DFT results

Formula & Space group & Theory & Remark & E$_{f}$ [eV/atom] \\
\hline
Bi1 Sb1 Tl2 & I-42d, No. 122 & MACE-MPA-0 (machine-learned potential) & - & 0.17 \\
La1 Ti3 & P-6m2, No. 187 & DFT (PBEsol) & - & 0.23 \\
Sr2CaSnTe4 & P2/m & rSCAN & doubtful: it includes the strain energy of another functional's geometry & -1.51 \\
ordered In$_{1.5}$Ga$_{1.5}$As$_{2}$Bi & P3m1, No. 156 & hybrid DFT (HSE06) & doubtful: it includes the strain energy of another functional's geometry & -0.22 \\
Cu1 Ta2 & I4/mcm, No. 140 & PET-OMat-S (machine-learned potential) & - & 0.06 \\
Ge2 La1 Rh1 Zn1 & I-4m2, No. 119 & DFT (PBEsol) & - & -0.71 \\
Al1 Bi1 Ga4 P2 Sb2 & Cm, No. 8 & DFT (PBEsol) & - & -0.17 \\
Cu1 La1 Y1 Zn1 & F-43m, No. 216 & DFT (PBEsol) & - & -0.19 \\
ordered Mg$_{0.5}$Zn$_{0.5}$Y & P4/mmm, No. 123 & vdW-DF2 & - & -0.25 \\
Al1 Mo1 Zn2 & P4/mmm, No. 123 & DFT (r2SCAN) & - & -0.11 \\
Au1 O2 Rh1 & P6$_{3}$/mmc, No. 194 & r2SCAN-L & - & -0.70 \\
Al1 Br6 Cs2 Na1 & Fm-3m, No. 225 & DFT (r2SCAN) & - & -1.83 \\
La4 O4 Pb3 Si1 & I4mm, No. 107 & MACE-MPA-0 (machine-learned potential) & - & -2.15 \\
S1 Sc3 Zn1 & Pm-3m, No. 221 & PET-OMAD-S (machine-learned potential) & - & -0.73 \\
ordered Si$_{0.5}$Ge$_{0.5}$ & P-6m2, No. 187 & hybrid DFT (HSE06) & doubtful: it includes the strain energy of another functional's geometry & 0.03 \\
TaNi3 & Pm-3n & DFT (PBEsol) & - & -0.30 \\
Cu2 Mg1 Ta1 & Pmmm, No. 47 & DFT-LDA & - & 0.03 \\
YScO$_{3}$ (yttrium orthoscandate) & P2$_{1}$/m, No. 11 & DFT (PBEsol) & - & -3.56 \\
Ga4 Sr3 & Immm, No. 71 & WC & - & -0.53 \\
EuAg2Si2 & I4/mmm & DFT (r2SCAN) & - & -0.38 \\
Br6 Cd1 Ge1 Li2 & R3, No. 146 & DFT (PBEsol) & - & -1.15 \\
Au1 Hf5 & P4/mmm, No. 123 & DFT (PBEsol) & - & -0.18 \\
Rh1 Si1 Ti1 & P6$_{3}$/mmc, No. 194 & PET-OMAD-S (machine-learned potential) & - & -0.92 \\
Ti5TaAu2 & P-4m2 & mBEEF & - & -0.45 \\
NaBiW2O8 & I-4 & SCAN & doubtful: it includes the strain energy of another functional's geometry & -2.13 \\
ordered Sn$_{0.75}$Ge$_{0.25}$O$_{2}$ & P-4m2, No. 115 & DFT-LDA & doubtful: it includes the strain energy of another functional's geometry & -1.76 \\
Cs2CdSe2 & Ibam & DFT (r2SCAN) & - & -1.23 \\
Ag1 Au1 Ca1 Ge1 Si1 & C222$_{1}$, No. 20 & DFT (PBEsol) & - & -0.44 \\
BaZnOS & P63mc & r2SCAN+D4 & - & -2.03 \\
N2 W1 Zn1 & P6$_{3}$/mmc, No. 194 & SevenNet-l3i5 (machine-learned potential) & - & -0.22 \\
CdPb3S4 & Pm-3m & DFT (PBEsol) & - & -0.51 \\
La3 Mg1 O1 & Pm-3m, No. 221 & DFT (PBEsol) & - & -1.24 \\